| crystal | case | theory | remark | result |
|---|---|---|---|---|
| gaseous Nb(OEt)4⁻ | singlet, anion of: tetraethoxoniobium | ωB97X-D3(BJ) | - | shortest Nb-O distance (center to ligand) 1.947 Å; longest Nb-O distance (center to ligand) 1.974 Å; smallest O-Nb-O angle 88 degrees; largest O-Nb-O angle 170 degrees |
| gaseous NbO2F⁺ | doublet, cation of: fluorodioxoniobium | ωB97X-D3(BJ) | - | shortest Nb-O distance (center to ligand) 1.657 Å; longest Nb-O distance (center to ligand) 1.837 Å; Nb-F distance 1.822 Å; smallest F-Nb-O angle 109 degrees; largest F-Nb-O angle 111 degrees; O-Nb-O angle 99 degrees |
| single NbOCl2 sheet adopting the NbOI2 crystal structure | at +2% biaxial strain, uniform polarization reversal at fixed lattice, at the transition state | r2SCAN+rVV10 | not checked against measurements | shortest Nb-O distance (Nb with 6 neighbors) 1.79 Å; longest Nb-O distance (Nb with 6 neighbors) 2.15 Å; shortest Nb-Cl distance (Nb with 6 neighbors) 2.44 Å; longest Nb-Cl distance (Nb with 6 neighbors) 2.54 Å |
| monolayer NbOI2 in the NbOI2-type structure | with +2% biaxial strain applied, after relaxing an initially polar structure | r2SCAN+rVV10 | not checked against measurements | shortest Nb-O distance (Nb with 6 neighbors) 1.80 Å; longest Nb-O distance (Nb with 6 neighbors) 2.17 Å; shortest Nb-I distance (Nb with 6 neighbors) 2.78 Å; longest Nb-I distance (Nb with 6 neighbors) 2.91 Å |
| an NbOI2-type monolayer of NbOBr2 | at +4% strain along the halogen-bridged axis with the other axis held, uniform polarization reversal at fixed lattice, at the transition state | r2SCAN+rVV10 | not checked against measurements | shortest Nb-O distance (Nb with 6 neighbors) 1.83 Å; longest Nb-O distance (Nb with 6 neighbors) 2.04 Å; shortest Nb-Br distance (Nb with 6 neighbors) 2.59 Å; longest Nb-Br distance (Nb with 6 neighbors) 2.71 Å |
| gaseous [Nb(OMe)5]2 | - | PBE0-D3(BJ) | - | shortest Nb-O distance (centre to ligand) 1.886 Å; longest Nb-O distance (centre to ligand) 2.158 Å; intrinsic atomic orbital charge on the central Nb 1.80 e; Bader charge on the central Nb 2.91 e; distance between the two central atoms 3.482 Å |